Computed values

| Compound | System | Method | Remark | Nuclear quadrupole coupling constant C_Q of ¹⁷O [MHz] | Electric field gradient asymmetry parameter |
|---|---|---|---|---|---|
| amorphous InGaZnO4 (cooled at 270 K/ps) | O atom (of a hydroxyl; neighbours Ga at 2.06 Å (which has 5 O), Zn at 2.14 Å (5 O), In at 2.17 Å (6 O); H at 0.964 Å; 0.96 Å from the defect) at interstitial H (charge +1; as a hydroxyl; nearest metals Ga at 2.3 Å, In at 2.5 Å, Ga at 2.5 Å, Zn at 2.6 Å and Ga at 2.7 Å) | LAK on r2SCAN geometries | such values missed their lab check; a learned potential made the glass | -6.50 | 0.35 |